When Na$_{2}$Zn$_{3}$Cl$_{8}$ (R$\bar{3}$m) is calculated with r2SCAN shifted to the HSE06 gap, the refractive index for 589 nm light polarised normal to the c axis is 1.78 and the refractive index n in the crystallographic c direction at λ = 589 nm is 1.76.